RPBE gives Cl solute at the Σ3 (112)[1-10] STGB in fcc Ir (one solute per 0.72 nm² of boundary area) (remark: only its sign in r2SCAN was checked against measurements) a Rice-Wang change in the work of separation per solute atom (negative if embrittling) (solute at its most stable site on either fracture surface) of -5.17 eV.

r²SCAN predicts that S segregated at the Σ5 (210)[001] symmetric tilt grain boundary in bcc Mo (one solute per 0.89 nm² of boundary area) (remark: only its sign was checked against measurements) has a Rice-Wang change in the work of separation per solute atom (negative if embrittling) (solute at its most stable site on either fracture surface) of -2.31 eV and a change in the work of separation per area (solute at its most stable site on either fracture surface) of -0.42 J/m².

GGA-PBEsol predicts that Mn on the Ru site at the coincidence interface between RuAl(110) and N-terminated TiN(111) (1 solute per 1.64 nm², 13:21 surface unit cell match, twist angle 11.3°, TiN strain 1.7% and -1.2%) (remark: the same calculation in r2SCAN missed its lab check; an idealized interface, with no sites tried inside the TiN) has a Rice-Wang change in the work of separation per solute atom (negative if embrittling) (solute on the RuAl fracture surface) of 0.36 eV.

GGA-PBEsol predicts that Mo substituting for Al at the Σ5 (310)[001] symmetric tilt grain boundary in RuAl with the CsCl structure (one solute per 0.84 nm² of boundary area) (remark: not checked against measurements) has a Rice-Wang change in the work of separation per solute atom (negative if embrittling) (solute at its most stable site on either fracture surface) of -0.18 eV.